trigonal ordered Hg0.5Zn0.5S0.5Se0.5 (P3m1), (11-20)-oriented surface, 4.0 Å film
functional: RPBE
remark: doubtful: it includes the strain energy of another functional's geometry
surface energy σ: 0.09 J/m²